Calculated properties

PET-OMat-S (machine-learned potential) run on MgZrPdCd (space group F-43m) finished: energy of formation = -0.39 eV/atom
DFT-PBEsol run on Mo2CrMn3 (space group R-3m) finished: energy of formation = -0.05 eV/atom